Within r2SCAN shifted to the HSE06 gap, monoclinic Na5ClF4 (C2/m, monoclinic) is found to have a direct absorption onset at α = 1 μm⁻¹ of 6.93 eV, a theoretical optical absorption onset relative to E_g of 0.86 eV, a direct absorption onset at α = 10 μm⁻¹ of 7.98 eV, a coefficient of direct absorption for 589 nm light of 0.00 per μm and an ideal PCE at 0.5 μm absorber thickness (direct transitions only) of 0.0 %.
Within r2SCAN+U, cubic Rb2FeNpO6 (rubidium iron neptunium oxide) (Fm-3m, cubic) is found to have a mean Bader effective charge Q_B of Rb of 0.84 e, a mean Bader effective charge Q_B of Fe of 1.95 e, a mean Bader effective charge Q_B of Np of 2.90 e and a mean Bader effective charge Q_B of O of -1.09 e.
monoclinic SrPTe3 (P2_1/c, monoclinic) was studied in DFT-r2SCAN, where its r²SCAN bandgap excluding SOC equals 1.44 eV.
tetragonal CsBaPaO4 (cesium barium protactinium oxide) (I4mm, tetragonal) was studied in DFT-r2SCAN, where its Pa 5f electron count per atom (filled states) equals 1.6, its barycentre of the filled part of the Pa 5f band referenced to the valence band edge E_v equals -1.54 eV, its O 2p electron count per atom (filled states) equals 4.9 and its barycentre of the filled part of the O 2p band referenced to the valence band edge E_v equals -1.77 eV.
orthorhombic Li5MnCl8 (lithium manganese chloride) (Cmmm, orthorhombic) was studied in DFT-HSE06, where its theoretical E_g^dir equals 1.97 eV.
tetragonal Ca-La-Mg compound CaLa3Mg2 (P4/mmm, tetragonal) was studied in DFT-r2SCAN, where its bulk elastic modulus equals 28 GPa.
orthorhombic Pt-Sn-Bi compound Pt3Sn2Bi (Cmcm, orthorhombic) was studied in DFT-r2SCAN, where its average Bader volume of Pt equals 22.3 Å³, its average Bader volume of Sn equals 18.7 Å³ and its average Bader volume of Bi equals 22.8 Å³.
orthorhombic BaPdSnSb (barium palladium tin antimonide) (Cmcm, orthorhombic) was studied in r2SCAN+rVV10, where its theoretical E_g^SOC equals 0.00 eV.
CaIr3Ga4 (P4/mmm) was studied in DFT-r2SCAN, where its principal component of the electric field gradient at the calcium site equals 3.83 ×10²¹ V/m², its quadrupole asymmetry parameter for calcium equals 0.00, its magnitude of the Ca quadrupole coupling constant equals 3.78 MHz, its Ca NQR frequency ν_NQR (highest line) equals 0.811 MHz, its principal component of the electric field gradient at the gallium site equals 1.20 ×10²¹ V/m² and its quadrupole asymmetry parameter for gallium equals 0.19.
Within DFT-r2SCAN, tetragonal Cr-Ni-Ir compound CrNi6Ir (I4/mmm, tetragonal) is found to have an interband imaginary permittivity ε″ at 3 eV of 15 and an interband imaginary permittivity ε″ at 5 eV of 5.7.
Within DFT-r2SCAN, cubic Hg6SnP4Cl6 (P2_13, cubic) is found to have a bulk elastic modulus of 46 GPa.
hexagonal Ca5Si7 (calcium silicide) (P-62m, hexagonal) was studied in DFT-r2SCAN, where its average Bader volume of Ca equals 14.8 Å³ and its average Bader volume of Si equals 27.9 Å³.
Within DFT-r2SCAN, SrCaZn2As3 (C2/m) is found to have a m_h* along b of 0.20 m_0, a m* of holes at 13° from the normal to (001) of 0.61 m_0 and a hole mass 13° off the a-axis of 4.0 m_0.
Within r2SCAN+rVV10, tetragonal Ta3Te2 (tantalum telluride) (I4/mmm, tetragonal) is found to have a shear modulus G of 32.5 GPa, a Young's modulus E of 84.4 GPa, a negative ratio of transverse to axial strain of 0.30, a mass per unit volume of 11.9 g/cm³, an incompressibility K of 54.7 GPa and a universal elastic anisotropy (A_U) of 6.7.
Within r2SCAN+U, Bi17W3O33 (P1) is found to have an electron DOS mass m_de of 2.3 m_0, an effective density of states for electrons at room temperature of 8.6e+19 per cm³, an energy separation to the next conduction band of the same spin of 0.12 eV, a spin splitting between the conduction band edges of 0.01 eV, a hole effective mass of 4.6 m_0 and a m_h* (DOS) of 4.1 m_0.
tetragonal Ti3Ge2 (titanium germanide) (P4/mbm, tetragonal) was studied in DFT-r2SCAN, where its logarithmic volume derivative of the magnetic moment equals 12.2 and its incompressibility K equals 135 GPa.
Experiment gives Si (Fd-3m) a smallest direct gap of 3.4 eV (298 K, at Γ). Within DFT-r2SCAN, type-I clathrate Si (Pm-3n) is found to have a theoretical E_g^dir of 1.42 eV.
Within DFT-r2SCAN, tetragonal Ti10CoSb5 (titanium cobalt antimonide) (I422, tetragonal) is found to have a net magnetization of 0.0 μB/atom.
K3Mn2USe6 (C2/m) was studied in r2SCAN+rVV10, where its cell volume per atom equals 26 Å³ per atom.
monoclinic LiCa2YSe4 (lithium calcium yttrium selenide) (P2/m, monoclinic) was studied in DFT-r2SCAN, where its enthalpy of formation equals -2.1 eV per atom.
Within r2SCAN+rVV10 shifted to the HSE06 gap, triclinic PdSe2Br6 (P-1, triclinic) is found to have a refractive index in the long-wavelength limit of 2.43, an ε_inf of 5.88, an index of refraction at 589 nm of 2.75, a birefringence in the long-wavelength limit of 0.517, a birefringence (λ = 589 nm) of 0.693 and a direct absorption onset at α = 1 μm⁻¹ of 2.41 eV.
tetragonal ThMn2Ge2 (thorium manganese germanide) (I4/mmm, tetragonal) was studied in DFT-r2SCAN, where its ρλ product along the least favorable axis equals 49.1 ×10⁻¹⁶ Ω m².
Within r2SCAN+U+rVV10, monoclinic CuFe2Cl8 (copper iron chloride) (C2/m, monoclinic) is found to have an average spin moment per Cu atom including induced moments of 1 μB and an average spin moment per Fe atom including induced moments of 5 μB.
triclinic Li4PoO5 (P-1, triclinic) was studied in DFT-r2SCAN, where its Po–O nearest-neighbor distance equals 1.99 Å and its Li–O nearest-neighbor distance equals 2.00 Å.